Simulation summary

BaGeAs (P-6m2), (11-20) face, 18.3-Å-thick slab by DFT-LDA -> electronic density of states near the Fermi level (within about 0.2 eV) 0.306 states/eV per atom
ZrTi4Ir (C2/m), (100) face, 4.0-Å-thick slab by GGA-PBEsol -> electronic density of states near the Fermi level (within about 0.2 eV) 1.504 states/eV per atom
GdAu2Si2 (I4/mmm), (100) face, 6.3-Å-thick slab by r²SCAN -> electronic density of states near the Fermi level (within about 0.2 eV) 0.483 states/eV per atom, near-EF spin polarization -0.41 %, largest on-site spin moment 7.251 μ_B
Pd3Ni3Ge2Si (P-62m) by HSE -> electronic density of states near the Fermi level (within about 0.2 eV) 0.199 states/eV per atom
MgNbPt2 (P4/mmm), (110) face, 8.1-Å-thick slab by GGA-PBEsol -> electronic density of states near the Fermi level (within about 0.2 eV) 0.771 states/eV per atom
Mg2Pd3Zn (P4/mmm), (110) surface, 4.2 Å film by HSE -> electronic density of states near the Fermi level (within about 0.2 eV) 0.265 states/eV per atom
Co3Si (I4/mcm), (101) face, 4.0-Å-thick slab by GGA-PBEsol -> electronic density of states near the Fermi level (within about 0.2 eV) 1.248 states/eV per atom, near-EF spin polarization -68.38 %, largest on-site spin moment 1.414 μ_B
RhCu2Al3 (P4/mmm) by TM -> electronic density of states near the Fermi level (within about 0.2 eV) 0.361 states/eV per atom
Mg2NiCu (Fm-3m), (110) face, 8.7-Å-thick slab by r2SCAN+rVV10 -> electronic density of states near the Fermi level (within about 0.2 eV) 0.485 states/eV per atom
RhPt2B (Pmmn), (100) surface, 4.2 Å film by GGA-PBEsol -> electronic density of states near the Fermi level (within about 0.2 eV) 1.306 states/eV per atom
ZrPd5In4 (P4/mmm) by r²SCAN -> electronic density of states near the Fermi level (within about 0.2 eV) 0.371 states/eV per atom
Ba6IrPt (R-3), (11-20) surface, 7.6 Å film by r²SCAN -> electronic density of states near the Fermi level (within about 0.2 eV) 0.992 states/eV per atom
Mo3Al8 (C2/m), (100) face, 4.5-Å-thick slab by r²SCAN -> electronic density of states near the Fermi level (within about 0.2 eV) 0.548 states/eV per atom
ZrFeSb (P63mc) by GGA-PBEsol -> electronic density of states near the Fermi level (within about 0.2 eV) 0.718 states/eV per atom, near-EF spin polarization -84.62 %, largest on-site spin moment 1.039 μ_B
NdCuAl3 (I4mm), (100) face, 4.2-Å-thick slab by GGA-PBEsol -> electronic density of states near the Fermi level (within about 0.2 eV) 1.652 states/eV per atom, near-EF spin polarization 44.56 %, largest on-site spin moment 3.380 μ_B
YPt5Al2 (I4/mmm), (100) surface, 4.1 Å film by HSE (remark: doubtful) -> electronic density of states near the Fermi level (within about 0.2 eV) 0.422 states/eV per atom
Au3Ag2 (P4/m) by GGA-PBEsol -> electronic density of states near the Fermi level (within about 0.2 eV) 0.254 states/eV per atom
Sr3CaZn2 (P4mm) by SOGGA -> electronic density of states near the Fermi level (within about 0.2 eV) 0.845 states/eV per atom
Hf3Ru2Ni (P4/mmm), (110) face, 9.0-Å-thick slab by optPBE-vdW -> electronic density of states near the Fermi level (within about 0.2 eV) 0.819 states/eV per atom
Sc2Ru3Al (Cmmm), (100) face, 4.3-Å-thick slab by HSE -> electronic density of states near the Fermi level (within about 0.2 eV) 0.764 states/eV per atom
3R-CaGe2, (11-20) face, 5.9-Å-thick slab by GGA-PBEsol -> electronic density of states near the Fermi level (within about 0.2 eV) 0.818 states/eV per atom
IrRhZnGa (F-43m) by v2-sregTM -> electronic density of states near the Fermi level (within about 0.2 eV) 0.249 states/eV per atom, mean Fermi velocity ⟨vF⟩ 8.991 10⁵ m/s
MnIr3 (Pm-3m) by vdW-DF-cx -> electronic density of states near the Fermi level (within about 0.2 eV) 0.953 states/eV per atom, mean Fermi velocity ⟨vF⟩ 4.232 10⁵ m/s, near-EF spin polarization 49.77 %, largest on-site spin moment 2.501 μ_B
Rb2TiF5 (Immm), (010) face, 15.8-Å-thick slab by DFT-LDA -> electronic density of states near the Fermi level (within about 0.2 eV) 0.526 states/eV per atom, near-EF spin polarization 96.80 %, largest on-site spin moment 0.998 μ_B
Fe6Co5Ni (P-3m1), (10-10) face, 3.4-Å-thick slab by HSE (remark: doubtful) -> electronic density of states near the Fermi level (within about 0.2 eV) 0.226 states/eV per atom, near-EF spin polarization 4.77 %
Au4Ag3In2, film with its surfaces parallel to the (001) planes, ≈8-Å-thick layer with the outermost Ag substituted by Sn, indices in the ordered crystal's lattice basis by r²SCAN -> electronic density of states near the Fermi level (within about 0.2 eV) 0.332 states/eV per atom
Co2NiCu (P3m1), (11-20) face, 7.4-Å-thick slab by r²SCAN -> electronic density of states near the Fermi level (within about 0.2 eV) 0.756 states/eV per atom, largest on-site spin moment 2.119 μ_B
SrCa2Mg2Ga2 (R-3m) by HSE -> electronic density of states near the Fermi level (within about 0.2 eV) 0.259 states/eV per atom
Ca3Mg2Ga4 (C2/m) by BEEF-vdW -> electronic density of states near the Fermi level (within about 0.2 eV) 0.468 states/eV per atom
Sc4AgZn (P4/mmm) by GGA-PBEsol -> electronic density of states near the Fermi level (within about 0.2 eV) 1.673 states/eV per atom, arithmetic mean of the Voigt and Reuss shear moduli 32.61 GPa, Young's modulus (Voigt–Reuss–Hill average) 84.79 GPa, second-order elastic constant C11 99.45 GPa, second-order elastic constant C12 48.36 GPa, second-order elastic constant C13 61.89 GPa
V2Pd3 (Cmcm), (001) face, 8.7-Å-thick slab by GGA-PBEsol -> electronic density of states near the Fermi level (within about 0.2 eV) 1.231 states/eV per atom
Ti3Ni (Cmcm), (001) surface, 4.1 Å film by r²SCAN -> electronic density of states near the Fermi level (within about 0.2 eV) 1.502 states/eV per atom